Computed values

LiNb3O6 (P6_3/mcm) by DFT-r2SCAN => ΔEf -2.6 eV atom⁻¹
NaDyO2 (I4_1/amd) by r²SCANh => ΔEf -3.1 eV atom⁻¹